Computed values

Q: What does DFT (r2SCAN) give for tetragonal Fe₅Ga₂Si in I4/mmm?
A: The maximum integrated spin magnetization within an atomic sphere is 2.62 Bohr magnetons.

Q: What does DFT (r2SCAN) give for tetragonal TaMnRu₂ in P4/mmm?
A: The maximum integrated spin magnetization within an atomic sphere is 3.89 Bohr magnetons.

Task: estimate the DFT (r2SCAN) result for tetragonal GdSi₂ in I4₁/amd.
Answer: maximum integrated spin magnetization within an atomic sphere 7.08 Bohr magnetons

Q: What does DFT (r2SCAN) give for tetragonal Ti₄Nb₃Sn in P4/mmm?
A: The maximum integrated spin magnetization within an atomic sphere is 0.81 Bohr magnetons.

Task: estimate the r²SCAN+rVV10 result for trigonal Ga₂NpF₆ in P3̄m1.
Answer: maximum integrated spin magnetization within an atomic sphere 2.60 Bohr magnetons

Task: estimate the r²SCAN+U result for monoclinic Ba₃CuNb₂O₉ in C2/m.
Answer: maximum integrated spin magnetization within an atomic sphere 0.74 Bohr magnetons

Task: estimate the r²SCAN+rVV10 result for YMnInTe3 in Cmcm.
Answer: maximum integrated spin magnetization within an atomic sphere 4.22 Bohr magnetons

Q: What does DFT (r2SCAN) give for Sc5Mg4Co2 in Pbam?
A: The maximum integrated spin magnetization within an atomic sphere is 1.13 Bohr magnetons and the altermagnetic stabilisation energy, min E_other − min E_AM is -7.8 meV per magnetic atom.

Task: estimate the DFT (r2SCAN) result for triclinic Sc₅MgZr₂ in P1̄.
Answer: maximum integrated spin magnetization within an atomic sphere 0.34 Bohr magnetons

Task: estimate the DFT (r2SCAN) result for Cs2CrH5 in P4/mmm.
Answer: maximum integrated spin magnetization within an atomic sphere 2.23 Bohr magnetons

Q: What does r²SCAN+U give for monoclinic LiCo(SO₄)(OH) in P2₁/c?
A: The maximum integrated spin magnetization within an atomic sphere is 2.60 Bohr magnetons, the mean spin-splitting energy over the uppermost 1 eV of the occupied bands is 0.025 eV, the average spin splitting in the lowest 1 eV of unoccupied states is 0.005 eV and the altermagnetic stabilisation energy, min E_other − min E_AM is 0.0 meV per magnetic atom.

Task: estimate the r²SCAN+U result for tetragonal RaVSi₂O₇ in I4/mmm.
Answer: maximum integrated spin magnetization within an atomic sphere 0.70 Bohr magnetons

Q: What does DFT (r2SCAN) give for monoclinic Na₂NpSnS₄ in P2/m?
A: The maximum integrated spin magnetization within an atomic sphere is 3.00 Bohr magnetons.

Q: What does DFT (r2SCAN) give for Y2CoGa in P4/mmm?
A: The maximum integrated spin magnetization within an atomic sphere is 1.59 Bohr magnetons.

Task: estimate the r²SCAN+rVV10 result for tetragonal FeGeAsO in P4/nmm.
Answer: maximum integrated spin magnetization within an atomic sphere 3.38 Bohr magnetons

Q: What does DFT (r2SCAN) give for monoclinic MnIr₂ in Cm?
A: The maximum integrated spin magnetization within an atomic sphere is 3.69 Bohr magnetons.

Q: What does DFT (r2SCAN) give for monoclinic Y₅Sc₄Al₄ in C2/m?
A: The maximum integrated spin magnetization within an atomic sphere is 0.23 Bohr magnetons.

Q: What does r²SCAN+U give for monoclinic SrLaVO₄ in Cc?
A: The maximum integrated spin magnetization within an atomic sphere is 1.42 Bohr magnetons and the altermagnetic stabilisation energy, min E_other − min E_AM is -19 meV per magnetic atom.

Q: What does r²SCAN+rVV10 give for SrCuCmSe3 in Cmcm?
A: The maximum integrated spin magnetization within an atomic sphere is 6.71 Bohr magnetons and the altermagnetic stabilisation energy, min E_other − min E_AM is -1.3 meV per magnetic atom.

Task: estimate the DFT (r2SCAN) result for tetragonal Ba₂Mn₃As₂O₂ in I4/mmm.
Answer: maximum integrated spin magnetization within an atomic sphere 3.96 Bohr magnetons

Q: What does DFT (r2SCAN) give for monoclinic Y₄Fe₄In in C2/m?
A: The maximum integrated spin magnetization within an atomic sphere is 2.55 Bohr magnetons.

Task: estimate the r²SCAN+U result for orthorhombic MgCrBO₄ in Pnma.
Answer: maximum integrated spin magnetization within an atomic sphere 2.41 Bohr magnetons, mean spin-splitting energy over the uppermost 1 eV of the occupied bands 0.010 eV, average spin splitting in the lowest 1 eV of unoccupied states 0.012 eV and altermagnetic stabilisation energy, min E_other − min E_AM -0.7 meV per magnetic atom

Task: estimate the r²SCAN+U result for monoclinic La₂MgMnO₆ in C2/m.
Answer: maximum integrated spin magnetization within an atomic sphere 2.57 Bohr magnetons

Q: What does DFT (r2SCAN) give for Sr3MgRu2O9 in P-3m1?
A: The maximum integrated spin magnetization within an atomic sphere is 1.39 Bohr magnetons.

Task: estimate the r²SCAN+U result for SrNi2Fe2O7 in I4/mmm.
Answer: maximum integrated spin magnetization within an atomic sphere 3.59 Bohr magnetons

Task: estimate the DFT (r2SCAN) result for trigonal Li₂AuVO₂ in P3̄m1.
Answer: maximum integrated spin magnetization within an atomic sphere 1.50 Bohr magnetons

Q: What does r²SCAN+rVV10 give for K2OsBr4Cl2 in C2/m?
A: The maximum integrated spin magnetization within an atomic sphere is 1.17 Bohr magnetons.

Q: What does r²SCAN+U give for trigonal CuCoGaF₆ in P3̄1c?
A: The maximum integrated spin magnetization within an atomic sphere is 2.64 Bohr magnetons.

Task: estimate the r²SCAN+rVV10 result for monoclinic Rb₃Mn₂Se₄ in C2/c.
Answer: maximum integrated spin magnetization within an atomic sphere 3.99 Bohr magnetons and altermagnetic stabilisation energy, min E_other − min E_AM -137 meV per magnetic atom

Q: What does DFT (r2SCAN) give for tetragonal ScCrRh₆ in P4/mmm?
A: The maximum integrated spin magnetization within an atomic sphere is 2.64 Bohr magnetons.

Q: What does DFT (r2SCAN) give for monoclinic YCoSn in C2/m?
A: The maximum integrated spin magnetization within an atomic sphere is 0.66 Bohr magnetons.

Q: What does r²SCAN+U give for LaMn4O(BO3)3 in Cm?
A: The maximum integrated spin magnetization within an atomic sphere is 4.24 Bohr magnetons, the mean spin-splitting energy over the uppermost 1 eV of the occupied bands is 0.019 eV, the average spin splitting in the lowest 1 eV of unoccupied states is 0.025 eV and the altermagnetic stabilisation energy, min E_other − min E_AM is 1.8 meV per magnetic atom.